Computed values

formula; space group; case; theory; calculated minimum direct band gap [eV]
SiGe5N8; No. 166; -; WC; 2.068
Sc2InGaO6; No. 146; -; AM05; 3.417
LaLuAl2O6; No. 123; on the lattice of LaScAl2O6; PBE; 3.694
AuCl; -; free-standing 2D crystal; HSE06; 3.449